Computed values

HSE06 on r²SCAN geometries predicts that an O atom (bonded to 1 Ga and 3 Zn; 2.28 Å from the defect) at interstitial H (charge -1; as H on metal; nearest metals Ga at 1.5 Å, Zn at 2.1 Å, Ga at 2.7 Å, Zn at 2.9 Å and Ga at 3.1 Å) in gallium zinc oxide (amorphous, 1 Ga per 1 Zn) (remark: such values missed their lab check; a learned potential made the glass; usually not the lowest form at this charge; includes a lasting rearrangement of the glass; the sign means little, as η is near 1) has a ¹⁷O quadrupole coupling constant (C_Q) of 2.31 MHz.
r2SCAN predicts that an O atom (bonded to 1 In and 2 Ga; 2.63 Å from the defect) at an O vacancy holding one H (charge +1; as H on metal; the missing O was bonded to 3 In and 1 Ga; nearest metals Ga at 1.9 Å, In at 2.3 Å, In at 2.6 Å, In at 2.7 Å and Ga at 3.6 Å) in amorphous In-Ga oxide (In:Ga = 1:1) (remark: such values missed their lab check; a learned potential made the glass) has a ¹⁷O quadrupole coupling constant (C_Q) of 4.50 MHz and a η (EFG) of 0.31.
HSE06 on r²SCAN geometries gives an O atom (bonded to 2 In, 1 Ga and 1 Zn; 3.50 Å from the defect) at an O vacancy (charge +2; the missing O was bonded to 1 In, 1 Ga and 1 Zn; nearest metals Ga at 2.2 Å, In at 2.5 Å, Zn at 2.6 Å, In at 3.1 Å and Ga at 3.5 Å) in amorphous In-Ga-Zn-O (In:Ga:Zn = 3:2:1) (remark: such values missed their lab check; a learned potential made the glass) a ¹⁷O quadrupole coupling constant (C_Q) of -2.84 MHz.
HSE06 on r²SCAN geometries predicts that an O atom (bonded to 2 In and 2 Zn; 3.14 Å from the defect) at an O vacancy (charge 0; the missing O was bonded to 2 In and 2 Zn; nearest metals In at 1.5 Å, Zn at 2.0 Å, In at 2.5 Å, Zn at 2.5 Å and Zn at 3.3 Å) in amorphous In-Zn oxide (In:Zn = 1:5) (remark: such values missed their lab check; a learned potential made the glass; includes a lasting rearrangement of the glass; the sign means little, as η is near 1) has a ¹⁷O quadrupole coupling constant (C_Q) of -2.04 MHz.
r2SCAN predicts that an O atom (bonded to 2 In and 2 Zn at 1.93 to 2.24 Å) in amorphous In-Ga-Zn oxide (In:Ga:Zn = 5:1:6) (defect-free, quenched sample 6) (remark: such values missed their lab check; a learned potential made the glass) has a ¹⁷O quadrupole coupling constant (C_Q) of -1.92 MHz and a η (EFG) of 0.40.
r2SCAN predicts that an O atom (bonded to 3 Ga; 2.91 Å from the defect) at an O vacancy with one H 3.0 Å away (charge -1; as H on metal; the missing O was bonded to 2 Ga and 2 Zn; the metals nearest to the vacant site are Ga at 1.1 Å, Ga at 1.7 Å, Zn at 2.5 Å, Ga at 3.2 Å and Zn at 3.4 Å) in amorphous Ga-Zn oxide (Ga:Zn = 2:1) (remark: such values missed their lab check; a learned potential made the glass; metals trap two of the electrons; includes a lasting rearrangement of the glass) has a ¹⁷O quadrupole coupling constant (C_Q) of 4.77 MHz and a η (EFG) of 0.16.
r2SCAN gives an O atom (bonded to 1 In and 3 Ga; 2.83 Å from the defect) at an O vacancy holding two H (charge +2; as one H on metal and a hydroxyl; the missing O was bonded to 3 Ga; nearest metals Ga at 1.9 Å, Ga at 2.2 Å, Ga at 2.3 Å, In at 3.5 Å and Ga at 3.7 Å) in indium gallium oxide (amorphous, 1 In per 5 Ga) (remark: such values missed their lab check; a learned potential made the glass; the sign means little, as η is near 1) a ¹⁷O quadrupole coupling constant (C_Q) of -2.56 MHz and a η (EFG) of 0.98.
LAK on r²SCAN geometries gives an O atom (bonded to 4 In; 3.38 Å from the defect) at an O vacancy (charge +2; the missing O was bonded to 4 In; nearest metals In at 2.3 Å, In at 2.7 Å, In at 2.7 Å, In at 2.8 Å and In at 3.4 Å) in indium zinc oxide (amorphous, 5 In per 1 Zn) (remark: such values missed their lab check; a learned potential made the glass) a ¹⁷O quadrupole coupling constant (C_Q) of 1.71 MHz.
r2SCAN gives an O atom (neighbours Ga at 1.85 Å (which has 4 O), Ga at 1.88 Å (4 O), Zn at 1.97 Å (4 O); 2.4 Å from the defect) at interstitial H (charge -1; as H on metal; nearest metals Zn at 1.6 Å, Zn at 2.0 Å, Zn at 2.4 Å, Ga at 2.5 Å and Ga at 2.9 Å) in gallium zinc oxide (amorphous, 1 Ga per 2 Zn) (remark: such values missed their lab check; a learned potential made the glass; usually not the lowest form at this charge; includes a lasting rearrangement of the glass) a ¹⁷O quadrupole coupling constant (C_Q) of 4.36 MHz and a η (EFG) of 0.45.
HSE06 on r²SCAN geometries gives an O atom (bonded to 3 In at 2.03 to 2.06 Å) in In$_2$O$_3$ (amorphous) (defect-free, quenched sample 6) (remark: such values missed their lab check; a learned potential made the glass) a ¹⁷O quadrupole coupling constant (C_Q) of 4.92 MHz.
r2SCAN gives an O atom (bonded to 1 In and 2 Ga; 3.55 Å from the defect) at interstitial H (charge -1; as H on metal; nearest metals Ga at 1.5 Å, In at 2.7 Å, Ga at 2.8 Å, Ga at 3.5 Å and Ga at 3.6 Å) in indium gallium oxide (amorphous, 1 In per 2 Ga) (remark: such values missed their lab check; a learned potential made the glass; usually not the lowest form at this charge; includes a lasting rearrangement of the glass) a ¹⁷O quadrupole coupling constant (C_Q) of 5.05 MHz and a η (EFG) of 0.27.
HSE06 on r²SCAN geometries gives an O atom (bonded to 2 In, 1 Ga and 1 Zn; 2.73 Å from the defect) at an O vacancy (charge 0; the missing O was bonded to 1 In and 2 Ga; nearest metals Ga at 1.5 Å, Ga at 1.6 Å, In at 2.3 Å, Zn at 2.9 Å and Zn at 2.9 Å) in amorphous In-Ga-Zn oxide (In:Ga:Zn = 1:2:1) (remark: such values missed their lab check; a learned potential made the glass) a ¹⁷O quadrupole coupling constant (C_Q) of 2.58 MHz.